HSE06 on r²SCAN geometries run on amorphous oxide of In and Zn in the atomic ratio 1:5, Zn atom (bonded to 4 O; 2.94 Å from the defect) at interstitial H (charge -1; as H on metal; nearest metals Zn at 1.6 Å, Zn at 1.9 Å, Zn at 2.4 Å, Zn at 2.4 Å and Zn at 2.9 Å) (remark: such values missed their lab check; a learned potential made the glass; usually not the lowest form at this charge; the sign means little, as η is near 1) finished: ⁶⁷Zn quadrupole coupling constant (C_Q) = -36.1 MHz
HSE06 on r²SCAN geometries run on glassy InGaZnO4, Zn atom (neighbours O at 1.95, 1.99, 2.05 and 2.13 Å; H at 1.69 Å; nearest metal Ga at 2.89 Å; 1.69 Å from the defect) at interstitial H (charge -1; as H on metal; nearest metals Zn at 1.7 Å, In at 1.8 Å, Ga at 2.9 Å, Zn at 3.0 Å and In at 3.2 Å) (remark: such values missed their lab check; a learned potential made the glass; usually not the lowest form at this charge; includes a lasting rearrangement of the glass) finished: ⁶⁷Zn quadrupole coupling constant (C_Q) = 16.1 MHz, electric-field-gradient (EFG) asymmetry η = 0.49
HSE06 on r²SCAN geometries run on amorphous oxide of Ga and Zn in the atomic ratio 1:5, Zn atom (bonded to 4 O; 3.67 Å from the defect) at interstitial H (charge -1; as a hydroxyl; nearest metals Zn at 2.4 Å, Zn at 2.4 Å, Zn at 2.6 Å, Zn at 2.6 Å and Zn at 3.3 Å) (remark: such values missed their lab check; a learned potential made the glass; it may ionize in a larger cell; metals trap two of the electrons, and in HSE06 such forms are almost never as stable as charge +1; includes a lasting rearrangement of the glass) finished: ⁶⁷Zn quadrupole coupling constant (C_Q) = -25.4 MHz
HSE06 on r²SCAN geometries run on amorphous mixed oxide of indium, gallium and zinc in the atomic proportions 1:1:4, Zn atom (bonded to 4 O at 1.93 to 2.13 Å), no defects, quench #1 (remark: such values missed their lab check; a learned potential made the glass) finished: ⁶⁷Zn quadrupole coupling constant (C_Q) = -21.7 MHz
HSE06 on r²SCAN geometries run on amorphous In-Ga-Zn oxide (In:Ga:Zn = 1:1:2), Zn atom (bonded to 4 O; 2.74 Å from the defect) at an O vacancy holding one H (charge -1; as H on metal; the missing O was bonded to 2 In and 2 Zn; nearest metals Zn at 1.6 Å, In at 1.9 Å, Zn at 2.3 Å, In at 2.8 Å and Zn at 3.5 Å) (remark: such values missed their lab check; a learned potential made the glass; metals trap two of the electrons, and in HSE06 such forms are almost never as stable as charge +1) finished: ⁶⁷Zn quadrupole coupling constant (C_Q) = 19.8 MHz
HSE06 on r²SCAN geometries run on amorphous mixed oxide of indium, gallium and zinc in the atomic proportions 2:1:3, Zn atom (bonded to 4 O at 1.94 to 2.01 Å), no defects, quench #2 (remark: such values missed their lab check; a learned potential made the glass; the sign means little, as η is near 1) finished: ⁶⁷Zn quadrupole coupling constant (C_Q) = -11.8 MHz
HSE06 on r²SCAN geometries run on amorphous In-Zn oxide (In:Zn = 2:1), Zn atom (bonded to 4 O; 3.78 Å from the defect) at interstitial H (charge +1; as a hydroxyl; nearest metals In at 2.6 Å, In at 2.6 Å, Zn at 2.7 Å, Zn at 2.8 Å and Zn at 3.0 Å) (remark: such values missed their lab check; a learned potential made the glass; includes a lasting rearrangement of the glass; the sign means little, as η is near 1) finished: ⁶⁷Zn quadrupole coupling constant (C_Q) = -15.7 MHz
LAK on r²SCAN geometries run on amorphous In-Ga-Zn oxide (In:Ga:Zn = 2:2:1), Zn atom (bonded to 4 O at 1.91 to 2.08 Å) (the highest in coupling of 3 such), defect-free, quenched sample 1 (remark: such values missed their lab check; a learned potential made the glass) finished: ⁶⁷Zn quadrupole coupling constant (C_Q) = 26.9 MHz
r²SCAN run on amorphous Ga-Zn oxide (Ga:Zn = 1:2), Zn atom (bonded to 4 O; 3.31 Å from the defect) at an O vacancy (charge 0; the missing O was bonded to 2 Ga and 2 Zn; nearest metals Ga at 1.6 Å, Ga at 1.7 Å, Zn at 2.6 Å, Zn at 2.8 Å and Zn at 3.3 Å) (remark: such values missed their lab check; a learned potential made the glass; includes a lasting rearrangement of the glass) finished: ⁶⁷Zn quadrupole coupling constant (C_Q) = 23.8 MHz, electric-field-gradient (EFG) asymmetry η = 0.80
HSE06 on r²SCAN geometries run on amorphous mixed oxide of indium, gallium and zinc in the atomic proportions 1:3:6, Zn atom (bonded to 4 O; 3.10 Å from the defect) at an O vacancy holding two H (charge +2; as one H on metal and a hydroxyl; the missing O was bonded to 1 Ga and 3 Zn; nearest metals Ga at 1.8 Å, Zn at 2.1 Å, Zn at 2.3 Å, Zn at 2.8 Å and Zn at 3.3 Å) (remark: such values missed their lab check; a learned potential made the glass; the structure isn't a minimum in HSE06) finished: ⁶⁷Zn quadrupole coupling constant (C_Q) = 33.3 MHz
r²SCAN run on amorphous In-Ga-Zn oxide (In:Ga:Zn = 1:3:2), Zn atom (bonded to 4 O at 1.89 to 2.02 Å), defect-free, quenched sample 4 (remark: such values missed their lab check; a learned potential made the glass) finished: ⁶⁷Zn quadrupole coupling constant (C_Q) = -23.8 MHz, electric-field-gradient (EFG) asymmetry η = 0.38
LAK on r²SCAN geometries run on amorphous In-Zn oxide (In:Zn = 1:2), Zn atom (bonded to 4 O; 2.23 Å from the defect) at an O vacancy (charge +2; the missing O was bonded to 1 In and 3 Zn; nearest metals Zn at 2.0 Å, Zn at 2.2 Å, In at 2.4 Å, Zn at 2.7 Å and Zn at 3.3 Å) (remark: such values missed their lab check; a learned potential made the glass; includes a lasting rearrangement of the glass) finished: ⁶⁷Zn quadrupole coupling constant (C_Q) = 30.5 MHz
r²SCAN run on amorphous In-Zn oxide (In:Zn = 1:1), Zn atom (neighbours O at 1.85, 1.87 and 1.97 Å; nearest metal Zn at 2.98 Å; 2.33 Å from the defect) at an O vacancy (charge +2; the missing O was bonded to 2 In and 2 Zn; nearest metals Zn at 2.3 Å, In at 2.5 Å, In at 2.7 Å, Zn at 3.1 Å and Zn at 3.2 Å) (remark: such values missed their lab check; a learned potential made the glass) finished: ⁶⁷Zn quadrupole coupling constant (C_Q) = 54.2 MHz, electric-field-gradient (EFG) asymmetry η = 0.50
LAK on r²SCAN geometries run on amorphous In-Ga-Zn oxide (In:Ga:Zn = 5:1:6), Zn atom (bonded to 4 O; 3.70 Å from the defect) at an O vacancy holding one H (charge -1; as H on metal; the missing O was bonded to 1 In and 3 Zn; nearest metals Zn at 1.6 Å, Zn at 1.8 Å, In at 2.0 Å, Zn at 2.2 Å and Zn at 3.1 Å) (remark: such values missed their lab check; a learned potential made the glass; it may ionize in a larger cell; metals trap two of the electrons, and in HSE06 such forms are almost never as stable as charge +1; the sign means little, as η is near 1) finished: ⁶⁷Zn quadrupole coupling constant (C_Q) = -18.7 MHz
LAK on r²SCAN geometries run on amorphous In-Ga-Zn oxide (In:Ga:Zn = 2:1:1), Zn atom (bonded to 5 O; 2.45 Å from the defect) at interstitial H (charge -1; as a hydroxyl; nearest metals Ga at 2.3 Å, Zn at 2.5 Å, In at 2.7 Å, In at 2.8 Å and Zn at 2.8 Å) (remark: such values missed their lab check; a learned potential made the glass; it may ionize in a larger cell; metals trap two of the electrons, and in HSE06 such forms are almost never as stable as charge +1; includes a lasting rearrangement of the glass) finished: ⁶⁷Zn quadrupole coupling constant (C_Q) = -11.0 MHz
r²SCAN run on amorphous mixed oxide of indium, gallium and zinc in the atomic proportions 5:1:3, Zn atom (bonded to 4 O; 3.27 Å from the defect) at interstitial H (charge +1; as a hydroxyl; nearest metals Zn at 2.6 Å, In at 2.8 Å, Zn at 2.8 Å, In at 2.9 Å and Ga at 3.0 Å) (remark: such values missed their lab check; a learned potential made the glass; includes a lasting rearrangement of the glass) finished: ⁶⁷Zn quadrupole coupling constant (C_Q) = 28.5 MHz, electric-field-gradient (EFG) asymmetry η = 0.80